Calculated properties

1. Ti_2 on W(110)-(2×1)-O (0.5 ML, threefold hollow sites), lowest-energy isomer located, incl. any surface reaction: RPBE (remark: the same calculation in r2SCAN+rVV10 missed its lab check; it reacts with the surface, and a lower structure may well be missing) energy gain per atom on clustering of isolated adatoms (positive if clustering is favourable) 0.85 eV, formation energy per metal atom (reference: bulk metal) -1.06 eV, cluster binding energy per atom with respect to atoms in vacuum (> 0 if bound) 5.87 eV
2. adsorbed Si<sub>3</sub>H<sub>8</sub> reacting with adsorbed F to give adsorbed SiH<sub>3</sub>SiH<sub>2</sub>SiH<sub>2</sub> plus adsorbed HF on the Si-terminated (10-12) surface of NbSi<sub>2</sub> precovered with 16.3 F per nm², periodic surface cell of 1.53 square nanometres: r²SCAN+rVV10//rev-vdW-DF2 (remark: the same calculation in rev-vdW-DF2 missed its lab check on clean surfaces' barriers; the surface itself rearranges; the layer rearranges into a lower form than its reference; it may split as it lands; the layer rearranges into a higher form than its reference, and a lower one may exist; the layer has a lower arrangement that the search missed; may include a further rebuilding of the surface) activation energy E<sub>a</sub> (reference: reactants adsorbed separately) 1.86 eV
3. a-Ga-Zn-O (cation ratio Ga:Zn = 5:1), Ga atom (with a share of the trapped electrons; neighbours O at 1.84, 1.91 and 1.94 Å; nearest metal Ga at 2.40 Å; 3.2 Å from the defect) at interstitial H (charge -1; as a hydroxyl; nearest metals Ga at 2.5 Å, Ga at 2.8 Å, Ga at 2.8 Å, Ga at 2.8 Å and Zn at 3.2 Å): HSE06 on r²SCAN geometries (remark: such values missed their lab check; a learned potential made the glass; metals trap two of the electrons) C_Q(⁷¹Ga) -24.3 MHz, EFG asymmetry parameter η 0.24
4. cubic ZrN (zirconium mononitride) (Fm-3m, #225), under (110)[1-10] shear, all other stress components relaxed: r2SCAN meta-GGA relative volume change at 1.4% shear strain 0.0 %, relative volume change at 3.5% shear strain 0.2 %, relative volume change at 7% shear strain 0.8 %, relative volume change at 10.5% shear strain 1.7 %